HSE06 hybrid DFT gives the (10-10) surface of Ba2SrO3 in P-3m1 (ending in BaO over SrO, from the bulk band edges) an electron affinity of 0.39 eV.
r2SCAN+U gives the (010) surface of MnSiO3 in Pbcn (ending in MnO2 over Mn, from the bulk band edges) an electron affinity of 2.84 eV.
HSE06 hybrid DFT predicts that Hg2P3Cl (110) in C2/c, no. 15 (outermost layer P, subsurface Hg, from the bulk band edges) has an electron affinity of 4.16 eV.
HSE06 hybrid DFT gives BaTe2O6 (110) in Cmcm, no. 63 (outermost layer O (out of BaO), subsurface Te, 2 O, Ba (out of BaO) and 2 O, from the bulk band edges) an electron affinity of 3.19 eV.